We ran PBE+U on Gd6Pt2Ga (space group Immm) and found that its atomic volume is 27.1 Å³/atom.
When orthorhombic GaB3N2P2 (space group Amm2) is calculated with PBEsol, the longest N–neighbour distance in the first coordination sphere is 1.903 angstrom.
When tetragonal Cs2CuInBr6 (space group I4/mmm) is calculated with PBE, the formation energy per atom is -1.21 eV/atom.
We ran optB88-vdW on monoclinic Cd3ZnS4 (space group Cm) (uniaxial [100] strain of +1.2%) and found that its directionally averaged hole effective mass (harmonic mean) is 0.352 m_0, its strain energy Es is 0.587 meV atom⁻¹ and its tension-positive uniaxial stress is 0.630 GPa.
We ran PET-OMat-S (machine-learned potential) on orthorhombic Cd3BeZnSeTe4 (space group C222) and found that its B0 is 42 GPa.
When BaCr2P4O14 (space group P-1) is calculated with PBE+U, the largest local magnetic moment (spin contribution) is 2.910 Bohr magnetons.
When SnCd2F6 (space group Cmcm) is calculated with r²SCAN0, the computed Eg is 4.56 eV.
We ran LDA on rhombohedral Zr5CO4 (space group R-3m) (at a pressure of 6 GPa) and found that its electronic DOS in a window of about ±0.2 eV centered on the Fermi energy is 0.351 states/eV per atom.
When rhombohedral Mg6P3As (space group R-3m) is calculated with PBE, the directionally averaged hole effective mass (harmonic mean) is 0.518 m_0.
When orthorhombic Ge2ZrTiO6 (space group Pmm2) is calculated with r2SCAN (remark: doubtful), the directionally averaged hole effective mass (harmonic mean) is 0.721 m_0.
We ran MACE-MPA-0+D3(BJ) (machine-learned potential) on orthorhombic BaSnHf2O6 (space group Amm2) (uniaxial [100] strain of +0.5%) and found that its strain energy Es is 0.285 meV atom⁻¹ and its tension-positive uniaxial stress is 1.256 GPa.
When trigonal ZnSiN2 (zinc silicon nitride) (space group P3m1) (+3.6% (0001) biaxial strain, out-of-plane dimension fixed) is calculated with PBEsol, the strain energy Es is 34.36 meV atom⁻¹ and the avg. in-plane stress (+ = tension) is 13.75 GPa.